Simulation summary

At the DD-PBE0 on HSE06 geometries level, Ru_{Ti} in rutile TiO₂ (charge +2, spin 1, about C2 symmetry, nucleus: Ti with 6 O at 1.83 to 2.12 Å, 3.04 Å from the atom with the most spin, mean of 2 alike) (remark: hardly checked against measurements for such a metal) shows a ⁴⁷Ti Fermi contact term a_iso of -5.30 MHz and an A_dip(⁴⁷Ti) (A∥ = A_iso + 2A_dip) of -0.80 MHz. According to r²SCAN on HSE06 geometries, the Be_{Ga}–Ti_{Ga} center in monoclinic Ga₂O₃ (charge +1, spin 1/2, on the Ga site with 4 O at a mean 1.84 Å and the Ga site with 6 O at a mean 2.00 Å, about Cs symmetry, nucleus: Ti with 6 O at 1.87 to 2.10 Å, part of the defect, 3.51 Å from the atom with the most spin) (remark: transition-metal guests' couplings missed their lab check; in a test radical the isotropic part was over 25% off the all-electron value) has a ⁴⁷Ti Fermi contact term a_iso of -0.01 MHz and an A_dip(⁴⁷Ti) (A∥ = A_iso + 2A_dip) of -0.09 MHz. According to DFT-HSE06, the Lu_{Hf}–Ti_{Hf} center in baddeleyite-type HfO₂ (charge +2, spin 3/2, about C1 symmetry, nucleus: Ti with 7 O at 1.83 to 2.21 Å, part of the defect, 2.12 Å from the atom with the most spin) (remark: transition-metal guests' couplings missed their lab check; much of the isotropic part may be the PAW potential's error; the orbital term is left out, and may be large) has a ⁴⁷Ti Fermi contact term a_iso of 1.99 MHz. According to DD-PBE0 on HSE06 geometries, a vanadium-on-Ti substitution in tetragonal SrTiO₃ (charge -1, spin 1, about C1 symmetry, nucleus: Ti with 6 O at 1.85 to 2.04 Å, 3.87 Å from the atom with the most spin) (remark: hardly checked against measurements for such a metal; some of the distortion may be the host's own) has a ⁴⁷Ti Fermi contact term a_iso of 1.40 MHz and an A_dip(⁴⁷Ti) (A∥ = A_iso + 2A_dip) of -0.15 MHz.